Formula; Symmetry; Functional; Result
monoclinic ordered Ga0.5Al0.5Sb; Cm, monoclinic; DFT-PBEsol; "D_calc 4.877 g/cm³; average nearest-neighbor distance ⟨d_NN⟩ 2.653 angstrom; lattice parameter along the a axis 14.40 angstrom; b 4.345 angstrom; unit cell dimension c 12.28 angstrom; angle between the a and c axes of the conventional cell 115.2 °"
Al4N2SbP; Pm; DFT-r2SCAN; "D_calc 3.704 g/cm³; average nearest-neighbor distance ⟨d_NN⟩ 2.064 angstrom; lattice parameter along the a axis 5.806 angstrom; b 3.528 angstrom; unit cell dimension c 6.319 angstrom; angle between the a and c axes of the conventional cell 90.91 °"
rhombohedral AsCo4S4Sb3; R3, rhombohedral; DFT-PBEsol; "D_calc 7.224 g/cm³; average nearest-neighbor distance ⟨d_NN⟩ 2.325 angstrom; lattice parameter along the a axis 8.024 angstrom; unit cell dimension c 9.946 angstrom; average distance from Sb to its 4 nearest neighbors 2.480 angstrom; average distance from As to its 4 nearest neighbors 2.393 angstrom"
orthorhombic Ge3SiTi2V2; Fmm2, orthorhombic; DFT-PBEsol; "D_calc 6.331 g/cm³; average nearest-neighbor distance ⟨d_NN⟩ 2.613 angstrom; lattice parameter along the a axis 5.751 angstrom; b 8.144 angstrom; unit cell dimension c 9.936 angstrom; average distance from Ge to its 12 nearest neighbors 2.752 angstrom"
orthorhombic Ge2O8TiZr; C222, orthorhombic; DFT-PBEsol; "D_calc 4.858 g/cm³; average nearest-neighbor distance ⟨d_NN⟩ 1.919 angstrom; lattice parameter along the a axis 5.313 angstrom; b 9.972 angstrom; unit cell dimension c 5.320 angstrom; average distance from Ge to its 6 nearest neighbors 1.914 angstrom"
monoclinic Al4As2PSb; Pm, monoclinic; DFT-PBE; "D_calc 3.499 g/cm³; average nearest-neighbor distance ⟨d_NN⟩ 2.462 angstrom; lattice parameter along the a axis 6.722 angstrom; b 4.089 angstrom; unit cell dimension c 7.088 angstrom; angle between the a and c axes of the conventional cell 90.00 °"
CuAu-ordered GaSb0.5As0.5; -; DFT-PBEsol; "D_calc 5.458 g/cm³; average nearest-neighbor distance ⟨d_NN⟩ 2.523 angstrom; average distance from As to its 4 nearest neighbors 2.493 angstrom; average distance from Sb to its 4 nearest neighbors 2.612 angstrom"
tetragonal CHf2N; P4/mmm, tetragonal; DFT-PBE; "D_calc 13.07 g/cm³; average nearest-neighbor distance ⟨d_NN⟩ 2.298 angstrom; average distance from N to its 6 nearest neighbors 2.300 angstrom; average distance from C to its 6 nearest neighbors 2.300 angstrom"
triclinic AlBGa3InP6; P1, triclinic; DFT-r2SCAN; "D_calc 3.905 g/cm³; average nearest-neighbor distance ⟨d_NN⟩ 2.222 angstrom; lattice parameter along the a axis 5.402 angstrom; b 6.535 angstrom; unit cell dimension c 7.600 angstrom; average distance from Al to its 4 nearest neighbors 2.357 angstrom"
monoclinic LiNaNbO6Ta; C2, monoclinic; DFT-PBE; "D_calc 4.976 g/cm³; average nearest-neighbor distance ⟨d_NN⟩ 2.006 angstrom; lattice parameter along the a axis 5.175 angstrom; b 9.747 angstrom; unit cell dimension c 5.358 angstrom; angle between the a and c axes of the conventional cell 99.13 °"
trigonal AuBi2Pt3Sn2; P3m1, trigonal; DFT-PBE; "D_calc 12.94 g/cm³; average nearest-neighbor distance ⟨d_NN⟩ 2.789 angstrom; lattice parameter along the a axis 4.368 angstrom; unit cell dimension c 11.17 angstrom; average distance from Pt to its 8 nearest neighbors 2.838 angstrom; average distance from Au to its 8 nearest neighbors 2.930 angstrom"
Mg3ZnSe2S2; Cmmm; DFT-PBEsol; "D_calc 4.048 g/cm³; average nearest-neighbor distance ⟨d_NN⟩ 2.566 angstrom; lattice parameter along the a axis 7.535 angstrom; b 10.43 angstrom; unit cell dimension c 3.763 angstrom; average distance from S to its 6 nearest neighbors 2.644 angstrom"
rhombohedral Al4As3In4PSb4; R3m, rhombohedral; DFT-PBE; "D_calc 4.614 g/cm³; average nearest-neighbor distance ⟨d_NN⟩ 2.557 angstrom; lattice parameter along the a axis 8.753 angstrom; unit cell dimension c 21.32 angstrom; average distance from As to its 4 nearest neighbors 2.634 angstrom; average distance from P to its 4 nearest neighbors 2.572 angstrom"
orthorhombic CN4Nb4SiTa4; C222, orthorhombic; DFT-PBEsol; "D_calc 11.06 g/cm³; average nearest-neighbor distance ⟨d_NN⟩ 2.138 angstrom; lattice parameter along the a axis 6.306 angstrom; b 8.855 angstrom; unit cell dimension c 6.409 angstrom; average distance from C to its 6 nearest neighbors 2.140 angstrom"
orthorhombic ordered In0.4Al0.6As; Imm2, orthorhombic; DFT-PBEsol; "D_calc 4.587 g/cm³; average nearest-neighbor distance ⟨d_NN⟩ 2.485 angstrom; lattice parameter along the a axis 4.123 angstrom; b 20.65 angstrom; unit cell dimension c 5.827 angstrom; average distance from As to its 4 nearest neighbors 2.528 angstrom"
monoclinic HfNb2O8Ti; Cm, monoclinic; DFT-PBEsol; "D_calc 6.023 g/cm³; average nearest-neighbor distance ⟨d_NN⟩ 1.974 angstrom; lattice parameter along the a axis 10.30 angstrom; b 4.039 angstrom; unit cell dimension c 7.714 angstrom; angle between the a and c axes of the conventional cell 111.9 °"